Formula	Symmetry	Functional	Bulk elastic modulus [GPa]
TiWN (titanium tungsten nitride)	P3m1	PET-OMat-S (machine-learned potential)	237
CsK2La3S6 (cesium potassium lanthanum sulfide)	C2/m	PBEsol	40
WNbMo2 intermetallic	Fm-3m	MACE-MPA-0 (machine-learned potential)	317
MgAuSb (magnesium gold antimonide)	F-43m	PET-OMAD-S (machine-learned potential)	70